Calculated properties

1. Tl4Mn3Cl12 (Im-3m): r²SCAN ΔH_f -1.4 eV per atom
2. Cr₄Ge₂O₉ (C2/m): r²SCAN+U maximum local moment m_max 2.38 μ_B, magnetization 0.00 T, energy gain of the FM state over the most stable alternative spin configuration -54 meV per magnetic atom
3. NaTl₂CoCl₆ (Fm3̄m), spin-paired calculation: r²SCAN+rVV10 volume per atom 24 Å3/atom
4. MnBr₂ (Pn3̄m): r²SCAN+U+rVV10 D_calc 3.74 g/cm³, E_hull (compound itself excluded from the hull) 225 meV/atom [experiment: MnBr2 (CdI2 type, P-3m1): density = 4.385 g/cm³ (298 K, pycnometry in toluene)]
5. Co₂PtO₆ (P3̄1m): r²SCAN ΔH_f -0.9 eV per atom
6. CmTa₄C₅ (C2/m): r²SCAN D_calc 14.28 g/cm³, E_hull (compound itself excluded from the hull) 33 meV/atom, cohesion energy 7.94 eV per atom, N(E_F) 0.28 per eV per atom
7. Li2NiSi (P4/nmm): r²SCAN D_calc 3.45 g/cm³, E_hull (compound itself excluded from the hull) 4 meV/atom, cohesion energy 3.49 eV per atom, N(E_F) 0.37 per eV per atom
8. CsPbBi (Pc): r²SCAN D_calc 6.86 g/cm³, E_hull (compound itself excluded from the hull) -46 meV/atom, cohesion energy 2.35 eV per atom